We ran r2SCAN with spin–orbit coupling on CdSn2S2Br2 in C2/m and found that its valence-band spin splitting is 0.00 meV, its valence-band spin-splitting coefficient α is 0.00 eV Å, its magnitude of the conduction-band spin splitting is 0.00 meV and its conduction-band spin-splitting coefficient α is 0.00 eV Å.

When Sb3SeBr4Cl3 in P3m1 is calculated with r2SCAN with spin–orbit coupling, the valence-band spin splitting is 83 meV, the magnitude of the conduction-band spin splitting is 10 meV and the conduction-band spin-splitting coefficient α is 0.27 eV Å.

We ran r2SCAN with spin–orbit coupling on LaTaON2 (lanthanum tantalum oxynitride) in #1 and found that its valence-band spin splitting is 3 meV, its magnitude of the conduction-band spin splitting is 12 meV and its conduction-band spin-splitting coefficient α is 0.28 eV Å.

When CaGa4O7 in #31 is calculated with r2SCAN with spin–orbit coupling, the valence-band spin splitting is 1 meV and the magnitude of the conduction-band spin splitting is 0.00 meV.

When ordered CaZr0.5Ti0.5N2 in #10 is calculated with r2SCAN with spin–orbit coupling, the valence-band spin splitting is 0.00 meV, the valence-band spin-splitting coefficient α is 0.00 eV Å, the magnitude of the conduction-band spin splitting is 0.00 meV and the conduction-band spin-splitting coefficient α is 0.00 eV Å.

We ran r2SCAN with spin–orbit coupling on Cs5P2I in #140 and found that its valence-band spin splitting is 0.00 meV, its valence-band spin-splitting coefficient α is 0.00 eV Å, its magnitude of the conduction-band spin splitting is 0.00 meV and its conduction-band spin-splitting coefficient α is 0.00 eV Å.

When BaMgCdBr6 in #163 is calculated with r2SCAN with spin–orbit coupling, the valence-band spin splitting is 0.00 meV, the valence-band spin-splitting coefficient α is 0.00 eV Å, the magnitude of the conduction-band spin splitting is 0.00 meV and the conduction-band spin-splitting coefficient α is 0.00 eV Å.

When BaSi2As2 in #105 is calculated with r2SCAN with spin–orbit coupling, the valence-band spin splitting is 0.00 meV, the magnitude of the conduction-band spin splitting is 0.00 meV and the conduction-band spin-splitting coefficient α is 0.06 eV Å.

We ran r2SCAN with spin–orbit coupling on C8H2I3NO4Pb in P31 and found that its valence-band spin splitting is 0.00 meV and its magnitude of the conduction-band spin splitting is 8 meV.

When HfSnO3 in #148 is calculated with r2SCAN with spin–orbit coupling, the valence-band spin splitting is 0.00 meV, the valence-band spin-splitting coefficient α is 0.00 eV Å, the magnitude of the conduction-band spin splitting is 0.00 meV and the conduction-band spin-splitting coefficient α is 0.00 eV Å.

When Na4CdGe2Se6 in #5 is calculated with r2SCAN with spin–orbit coupling, the valence-band spin splitting is 35 meV and the magnitude of the conduction-band spin splitting is 13 meV.

When ordered Ba0.5Sr0.25Ca0.25O in #10 is calculated with r2SCAN with spin–orbit coupling, the valence-band spin splitting is 0.00 meV, the valence-band spin-splitting coefficient α is 0.00 eV Å, the magnitude of the conduction-band spin splitting is 0.00 meV and the conduction-band spin-splitting coefficient α is 0.00 eV Å.